DFT results

Calculations on O at the F position (4-fold site) in Pb2CsF5 (I4/mmm, #139) (1 out of 20) with r2SCAN (remark: doubtful: the moment doesn't fit the electron count, so bands are partly filled on this k-mesh) yield a net spin moment of the cell of 0.778 μB and a largest spin moment on one atom of 0.381 μB. With OFR2, we obtain for CoRh4 (C2/m, #12) a net magnetic moment of 0.4 μB per atom. With PBEsol, we obtain for InCuCoSc (F-43m, #216) a density of states within about 0.4 eV of the Fermi level of 0.745 states/eV per atom, a spin polarisation near the Fermi level of -9.95 % and a largest spin moment on one atom of 0.396 μB. With HSE06, we obtain for the (100) surface of SrGaN (P4/nmm) (3.8 Å film) (remark: doubtful: this k-mesh is coarse for a metal) an electron affinity of 1.4 eV. With LDA, we obtain for Co4ZrGe6 (100) (I-42m, #121) (9.2 Å thick film) (remark: doubtful: it includes the strain energy of another functional's geometry) a surface energy of 2.2 J/m². With MEAM (force field), we obtain for PtFe (100) (C2/m, #12) (13.0 Å thick film) a surface energy of 2.3 J/m². With r2SCAN+rVV10, we obtain for ordered BeSn0.5Si0.5P2 (100) (I-4, #82) (10.5 Å thick film) (remark: doubtful: the gap is so narrow that the bands may be crossed or inverted) a theoretical band gap of 0.1 eV. With r2SCAN+SOC, we obtain for Pb at the Al position (site 1 of 2) in D022 Al3V (1 out of 27) a density of states within about 0.4 eV of the Fermi level of 0.243 states/eV per atom. Calculations on a neutral S-on-Se antisite (site 1 of 5) in In4Ga4S3Se5 (P3m1) (48-atom cell, from the pure elements) with N12 (remark: doubtful: it includes the strain energy of another functional's geometry) yield a formation energy of -0.1 eV. Calculations on Cr substituting for Ga in Ga2Se2Te (I41md) (1 in 16) with r2SCAN yield a theoretical gap between filled and empty levels of 0.593 eV. Calculations on ordered Mg0.5Hg0.5S (010) (Pmc21, #26) (7.0 Å thick film) with PBEsol yield an ionization potential of 6.3 eV. With r2SCAN, we obtain for BaRbBr3 (Pmmn, #59) a theoretical smallest direct gap of 4.729 eV. With GW (G₀W₀@r2SCAN), we obtain for a sheet of GeBiTe3 (P-31m, #162) (2 monolayers) a theoretical band gap of 1.5 eV. Calculations on Mo2WTa (010) (Immm, #71) (6.7 Å thick film) with r2SCAN yield a surface energy of 3.2 J/m². With HISS, we obtain for the (101) surface of Nb4NiP (P4/mcc) (3.8 Å film) a theoretical band gap of 0.0 eV. With SCAN+rVV10, we obtain for Zn6Cd5MgS9Se3 (Cm, #8) (dopants far apart) a theoretical widest gap near the Fermi level of 1.185 eV and a theoretical gap between filled and empty levels of 1.185 eV.